According to HISS + one-dimensional multiphonon theory with HSE06 coupling, Si-site Re in 4H-SiC (on the hexagonal site of Si, net spin 1 μB at charge 0 and 0 μB at charge -1) (remark: such values missed their lab check badly, and real capture can be far faster) has an electron capture cross-section σ_n at room temperature via direct multiphonon emission, defect charge q = 0 before capture of 1.9e-17 cm². At the DD-r2SCAN + one-dimensional multiphonon theory with HSE06 coupling level, a native Ga interstitial in wurtzite GaN (net spin 0 μB at charge +3 and 1 μB at charge +2) (remark: from an extrapolated curve; near or past the s-wave limit, so it only shows fast capture; such values missed their lab check badly, and real capture can be far faster) shows an electron capture cross-section σ_n at room temperature via direct multiphonon emission, defect charge q = +3 before capture of 2.7e-13 cm². According to HSE06 + one-dimensional multiphonon theory, As on O's site in monoclinic HfO2 (space group P21/c) (on the O site with 3 Hf neighbours at a mean 2.08 Å, net spin 1 μB at charge 0 and 0 μB at charge -1) (remark: one charge is never the lowest (negative U); such values missed their lab check badly, and real capture can be far faster) has an electron capture cross-section σ_n at room temperature via direct multiphonon emission, defect charge q = 0 before capture of 1.6e-19 cm², an electron capture cross-section σ_n at 150 K via direct multiphonon emission, defect charge q = 0 before capture of 3.2e-20 cm², an electron capture cross-section σ_n at 450 K via direct multiphonon emission, defect charge q = 0 before capture of 8.1e-19 cm², an electron capture coefficient C_n at room temperature by direct multiphonon capture, initial charge state 0 of 1.5e-12 cm³/s and a thermal activation energy of σ_n near 300 K, electron capture at q = 0 of 0.09 eV. At the HISS + one-dimensional multiphonon theory with HSE06 coupling level, As on N's site in beta-Si3N4 (space group P63/m) (on the N site with 3 Si neighbours at a mean 1.73 Å, net spin 0 μB at charge +2 and 1 μB at charge +1) (remark: one charge is never the lowest (negative U); from an extrapolated curve; other routes probably dominate; depends on where the coupling is taken; such values missed their lab check badly, and real capture can be far faster) shows an electron capture cross-section σ_n at room temperature via direct multiphonon emission, defect charge q = +2 before capture of 5.4e-22 cm².